[Co(C$_{3}$H$_{4}$N$_{2}$)$_{2}$(H$_{2}$O)$_{4}$]3+ (solvent: water), octahedral, singlet, ligand bound by 2 ring N, protonated at ring N ×2; ligand, in any protonation state: imidazole by B3LYP-D4/C-PCM with no outer waters => bond distance between the cobalt centre and the N donor in the ligand ring 1.898 angstrom, shortest Co–O(water) distance 1.929 angstrom, maximum Co–O(water) bond length 1.966 angstrom